crystal; method; TS Si···I distance (bond cleavage) [Å]; absolute value of the transition-state imaginary frequency, frozen slab [cm^-1]; q_ads(TS), net Bader charge [e]; ZPE correction to E_a,fwd [eV]
SiHI₂_ads → SiHI_ads + I_ads on silicon-terminated Mo₅Si₃(110); rev-vdW-DF2; 2.80; 40; -0.38; -0.02